DFT results

Within LDA, ordered Sc0.75Al0.25N (#12) (under biaxial strain of -0.8% in the (001) plane) is found to have an E_strained − E_unstrained of 2.080 meV atom⁻¹ and a mean in-plane normal stress in the tension-positive convention of -4.143 GPa.